alpha-Cr ((001)-plane biaxial strain: -0.5%) was studied in PBEsol (remark: doubtful: two programs disagree under PBEsol), where its k at 589 nm equals 4.197 and its k at 193 nm equals 1.855.

Within PBEsol, Na2TaVS4 (P-6, no. 174) (remark: doubtful: two programs disagree under PBEsol) is found to have a k at 589 nm of 1.937.

B2 TiPt was studied in r²SCAN, where its k at 589 nm equals 1.769.

Cd2Sn2STe3 (P4mm, no. 99) (using the Pb2Sn2STe3 cell parameters) was studied in r²SCAN (remark: doubtful), where its k at 589 nm equals 2.483.

MoS2 (P-6m2) was studied in TASK (remark: doubtful), where its k at 589 nm equals 0.565.

Within r²SCAN, YLuN2 (P-3m1, no. 164) (at 12 gigapascals) (remark: doubtful) is found to have a k at 589 nm of 0.833.

Within PBEsol, Ti8SiC3 (R-3m, no. 166) (remark: doubtful: two programs disagree under PBEsol) is found to have a k at 589 nm of 2.497.

MnB4 (Pnnm, no. 58) (uniaxially strained by +2.25% along [100]) was studied in r²SCAN (remark: doubtful: two programs disagree under PBEsol), where its k at 589 nm equals 1.392.

Within PBEsol, Mo4SiC2P (P-6m2, no. 187) (remark: doubtful: two programs disagree under PBEsol) is found to have a k at 589 nm of 4.115.

Within HSE06, Ga4AlP2As3 (Imm2, no. 44) ((010)-plane biaxial strain: -2.4%) (remark: doubtful) is found to have a k at 589 nm of 0.016.

Within PBEsol, SnCdSSe (P2/m, no. 10) (remark: doubtful) is found to have a k at 589 nm of 1.816.

In4Ga3AlSb8 (P-4m2, no. 115) was studied in PBEsol (remark: doubtful), where its k at 589 nm equals 1.747 and its refractive index n (λ = 193 nm) equals 0.828.

Within vdW-DF2, Pb3Hg3S2Te4 (P4mm, no. 99) (remark: doubtful) is found to have a k at 589 nm of 3.320.

Within r²SCAN+D3(BJ), Ag2HgSnS2Se2 (Cm, no. 8) (remark: doubtful) is found to have a k at 589 nm of 0.826.

Within r²SCAN+D3(BJ), As4Se2S3 (C2/c, no. 15) (uniaxially strained by -1.2% along [100]) (remark: doubtful) is found to have a k at 589 nm of 0.913.

Within r²SCAN, YSc2Au3 (P4/mmm, no. 123) is found to have a k at 589 nm of 2.064 and a k at 193 nm of 2.425.